{"formula": "pristine Cu(111)", "case": "S atom (bonded to 3 Cu of the surface) of adsorbed atomic S, coverage 1.14 per nm²", "xc": "r2SCAN+rVV10", "smallest r(S–Cu) to a substrate atom [Å]": 2.20, "distance from S to the farthest surface Cu atom bonded to it [Å]": 2.21, "height relative to the topmost heavy atom of the surface before adsorption [Å]": 1.6}